Simulation summary

monoclinic zirconia, Tc at the Zr position (Tc_{Zr}), charge +2, spin 1/2, about C1 symmetry, nucleus: Zr with 7 O at 2.04 to 2.27 Å, 3.44 Å from the atom with the most spin; PBEsol on HSE06 geometries (remark: hardly checked against measurements for such a metal; the isotropic part is numerically unsure by about 3 MHz; the isotropic part lacks core polarization); ⁹¹Zr Fermi contact term A_iso: -15.6 MHz
HZO (No. 7), Mg at the Hf position next to C at the O position (Mg_{Hf}–C_{O}), polar orthorhombic phase, Hf and Zr in alternate (001) planes, charge -1, spin 1/2, on the O site with 2 Hf and 1 Zr at a mean 2.11 Å, about C1 symmetry, nucleus: Zr with 7 O at 2.02 to 2.28 Å and 1 C at 2.54 Å, 2.54 Å from the atom with the most spin; DD-PBE0 on HSE06 geometries (remark: the isotropic part is numerically unsure by about 3 MHz; the isotropic part lacks core polarization); ⁹¹Zr Fermi contact term A_iso: 8.86 MHz